Relaxed structures from a DFT study of a free-standing 1.48 nm thick (110) film of OsAl (Pm-3m); 7 atomic layers

They can include metastable forms, forms that only their symmetry keeps from distorting, and reference structures, such as a clean host or a free molecule. Many lattices were held, and may come from another functional.

A film (7 Al and 7 Os atoms), relaxed in PBEsol:
14
Lattice="2.9976 0 0 0 4.2392 0 0 0 27.7" pbc="T T F"
Al 0 0 7.45
Os 1.499 2.12 7.56
Os 1.499 0 9.625
Al 0 2.12 9.636
Al 0 0 11.731
Os 1.499 2.12 11.728
Os 1.499 0 13.85
Al 0 2.12 13.85
Al 0 0 15.969
Os 1.499 2.12 15.972
Os 1.499 0 18.075
Al 0 2.12 18.064
Os 1.499 2.12 20.14
Al 0 0 20.25

A film (7 Al and 7 Os atoms), relaxed in r2SCAN:
14
Lattice="2.9976 0 0 0 4.2392 0 0 0 27.7" pbc="T T F"
Al 0 0 7.488
Os 1.499 2.12 7.521
Os 1.499 0 9.633
Al 0 2.12 9.609
Al 0 0 11.737
Os 1.499 2.12 11.718
Os 1.499 0 13.85
Al 0 2.12 13.85
Al 0 0 15.963
Os 1.499 2.12 15.982
Os 1.499 0 18.067
Al 0 2.12 18.091
Al 0 0 20.212
Os 1.499 2.12 20.179
